compound, system, method, remark, result
amorphous LaAlO3, "reaction La-O + CH3OH → La-OCH3 + H-O of one molecule with one La-O bond, at one 2.68 Å bond picked as typical, with the attacked La bonded to 6 O, and the leaving O to 1 Al and 3 La at angles of 92°, 100° and 141° to the bond, at the transition state", r2SCAN+rVV10, a learned potential made the glass; other bonds change too; the attacked bond doesn't fully break, "partial-Hessian imaginary frequency (remaining host atoms fixed) 784 cm-1; La–O distance for the scissile bond (attacked to departing atom) 2.63 angstrom; distance of the molecule's oxygen atom from the attacked lanthanum atom 2.44 angstrom; O–H distance (O from the molecule, H the transferred atom) 1.13 angstrom; O(leaving)–H(transferred) distance 1.40 angstrom"
amorphous SiOₓ with x = 1.5 (modelled as Si44O66), "reaction Si-Si + HCl → Si-Cl + H-Si of one molecule with one Si-Si bond, at one 2.37 Å bond picked as typical, with the attacked Si bonded to 3 O and 1 Si, and the leaving Si to 2 O and 2 Si at angles of 99°, 109° and 117° to the bond, at the transition state", r2SCAN+rVV10, the glass is a bond-switching model; other bonds change too, "partial-Hessian imaginary frequency (remaining host atoms fixed) 770 cm-1; Si···Si separation between the attacked centre and the departing atom 2.71 angstrom; distance of the molecule's chlorine atom from the attacked silicon atom 3.03 angstrom; Cl–H distance (Cl from the molecule, H the transferred atom) 1.68 angstrom; Si(leaving)–H(transferred) distance 1.80 angstrom"
amorphous La2Si2O7, "reaction Si-O + CH3OH → Si-OCH3 + H-O of one molecule with one Si-O bond, at one 1.66 Å bond picked as typical, with the attacked Si bonded to 4 O, and the leaving O to 2 Si at an angle of 118° to the bond, at the transition state", r2SCAN+rVV10, a learned potential made the glass; other bonds change too, "partial-Hessian imaginary frequency (remaining host atoms fixed) 126 cm-1; Si–O distance for the scissile bond (attacked to departing atom) 1.86 angstrom; distance of the molecule's oxygen atom from the attacked silicon atom 1.97 angstrom; O–H distance (O from the molecule, H the transferred atom) 1.42 angstrom; O(leaving)–H(transferred) distance 1.06 angstrom"
amorphous InGaZnO4, "reaction Ga-O + H2O → Ga-OH + H-O of one molecule with one Ga-O bond, at one 1.84 Å bond picked as typical, with the attacked Ga bonded to 4 O, and the leaving O to 2 Ga and 1 Zn at angles of 118° and 122° to the bond, at the transition state", r2SCAN+rVV10, a learned potential made the glass; other bonds change too; the attacked bond doesn't fully break, "partial-Hessian imaginary frequency (remaining host atoms fixed) 608 cm-1; Ga–O distance for the scissile bond (attacked to departing atom) 1.91 angstrom; distance of the molecule's oxygen atom from the attacked gallium atom 2.56 angstrom; O–H distance (O from the molecule, H the transferred atom) 1.26 angstrom; O(leaving)–H(transferred) distance 1.19 angstrom"
Zn2SiO4 (amorphous), "reaction Zn-O + H2 → Zn-H + H-O of one molecule with one Zn-O bond, at one 3.4 Å bond picked for a low transition state, with the attacked Zn bonded to 3 O, and the leaving O to 1 Si and 1 Zn at angles of 107° and 120° to the bond, at the transition state", r2SCAN+rVV10, a learned potential made the glass; other bonds change too; reducing the cations instead may be far more favourable; the attacked bond doesn't fully break, partial-Hessian imaginary frequency (remaining host atoms fixed) 273 cm-1; Zn–O distance for the scissile bond (attacked to departing atom) 3.46 angstrom; Zn···H separation of the attacked centre and the guest molecule's attacking atom 1.71 angstrom; d(H_attacking–H_transferred) 0.88 angstrom; O(leaving)–H(transferred) distance 1.42 angstrom
FSG dielectric (SiOF) with [F] = 7 at.% (Si36F8O68), "reaction Si-F + H2S → Si-SH + HF of one molecule with one Si-F bond, at one 1.58 Å bond picked as typical, with the attacked Si bonded to F at 1.58, O at 1.60, O at 1.60 and O at 1.62 Å, and the leaving F to 1 Si, at the transition state", r2SCAN+rVV10, the glass is a bond-switching model, "partial-Hessian imaginary frequency (remaining host atoms fixed) 555 cm-1; Si–F distance for the scissile bond (attacked to departing atom) 1.99 angstrom; distance of the molecule's sulfur atom from the attacked silicon atom 2.32 angstrom; S–H distance (S from the molecule, H the transferred atom) 1.58 angstrom; F(leaving)–H(transferred) distance 1.19 angstrom"
CaMgSi2O6 (amorphous), "reaction Si-O + HF → Si-F + H-O of one molecule with one Si-O bond, at one 1.62 Å bond picked for a low transition state, with the attacked Si bonded to 4 O, and the leaving O to 1 Si and 2 Mg at angles of 110° and 120° to the bond, at the transition state", r2SCAN+rVV10, a learned potential made the glass; other bonds change too; the highest of 2 saddles; the attacked bond doesn't fully break, "partial-Hessian imaginary frequency (remaining host atoms fixed) 472 cm-1; Si–O distance for the scissile bond (attacked to departing atom) 1.61 angstrom; distance of the molecule's fluorine atom from the attacked silicon atom 2.83 angstrom; F–H distance (F from the molecule, H the transferred atom) 0.96 angstrom; O(leaving)–H(transferred) distance 1.95 angstrom"